At the HSE level, cobalt replacing hafnium (CoHf) in hafnium silicate (I41/amd) (charge -1, spin 2, about C2v symmetry, nucleus: Co with 6 O at 2.03 to 2.12 Å, part of the defect and with the most spin) (remark: not checked against measurements) shows an e²Qq/h (⁵⁹Co) of 216 MHz and a η_EFG of 0.27.